Calculated properties

| compound | system | functional | remark | infrared intensity (per cell, field normal to the surface) [km/mol] |
|---|---|---|---|---|
| amorphous SiO2 with 2.1 OSiMe3 and 2.1 OH per nm² | band of the antisymmetric Si-O stretch of O bonded to two Si (the 2nd highest in wavenumber of 3 such; one mode per cell), 1.5 nm² cell | PBEsol | not checked against measurements; one small patch, and a learned potential made the glass | 190 |
| clean Si(001)-(2×1) surface | band of the antisymmetric Ge-H stretch of GeH3 bonded to Ge (2 modes per cell) at the reacting site after the step GeH4(g) → GeH3* + H* (at neighbouring atoms of two dimers in one row (bare Si and bare Ge)), slab model with a cell area of 2.4 nm² | PBEsol | not checked against measurements; the product may have lower forms | 4.4 |